{"compound": "CdZnSSe", "space_group": "R3m", "system": "-0.5% biaxial strain in the (0001) plane", "method": "PBEsol+U", "cell volume per atom [A^3/atom]": 23}
{"compound": "Zr4Nb2C3N3", "space_group": "P-3m1", "system": "P-3m1 order with 17% unlike pairs", "method": "WC", "remark": "doubtful: it includes the strain energy of another functional's geometry", "enthalpy of formation [eV/atom]": -1.4}
{"compound": "Zr3VO8", "space_group": "Pm-3m", "method": "hybrid DFT (HSE06)", "maximum site-projected spin moment [μ_B]": 1.015}
{"compound": "W₂MoReS₈", "space_group": "P3m1, no. 156", "method": "DFT (PBE)", "N(E) within ~0.4 eV of EF [states/eV per atom]": 0.251}
{"compound": "HT-clinoenstatite magnesium metasilicate", "method": "PBE0", "calculated minimum vertical band gap [eV]": 7.513, "lab value": "MgSiO3 (enstatite, Pbca): band gap = 8.8 eV (300 K, normal-incidence specular reflectance)"}
{"compound": "Ta₂NbCrN₄", "space_group": "P3m1, no. 156", "system": "+3.6% equibiaxial strain in (0001)", "method": "DFT (PBE)", "remark": "doubtful", "N(E) within ~0.2 eV of EF [states/eV per atom]": 0.495, "E_strain [meV atom⁻¹]": 28.09, "mean in-plane stress σ∥ (positive = tensile) [GPa]": 8.598}
{"compound": "Hg₂PF", "space_group": "R3m, no. 160", "method": "SevenNet-l3i5 (machine-learned potential)", "enthalpy of formation [eV/atom]": -0.4}
{"compound": "BaNa₂S₂", "space_group": "P3̄m1, no. 164", "method": "DFT (PBE)", "enthalpy of formation [eV/atom]": -1.5}
{"compound": "Ga2NP", "space_group": "Pmn21", "method": "PET-OMat-S (machine-learned potential)", "remark": "without LO-TO splitting", "top zone-centre optical mode [cm^-1]": 549}
{"compound": "Ge2Bi2Se5", "space_group": "Cm", "method": "DFT (r2SCAN)", "average distance from the Se site to its first coordination shell [Å]": 2.936}
{"compound": "CdSiSb₂", "space_group": "P4/mmm, no. 123", "method": "DFT (PBEsol)", "density ρ [g/cm³]": 7.025, "⟨dNN⟩ [Å]": 3.025, "cell length a [Å]": 3.457, "cell length c [Å]": 7.596, "average nearest-neighbor distance at the 14-coordinate Cd site [Å]": 3.391}
{"compound": "Fe₅CoNi₄", "space_group": "C2/m, no. 12", "method": "EAM (force field)", "Hill-averaged shear modulus GH [GPa]": 49.75, "VRH-averaged elastic modulus E [GPa]": 133.4, "Voigt-Reuss-Hill Poisson ratio ν_VRH": 0.340, "isotropic aggregate VP [km/s]": 4.951, "aggregate shear-wave velocity VS [km/s]": 2.436, "Debye temperature from elastic constants [K]": 362.4}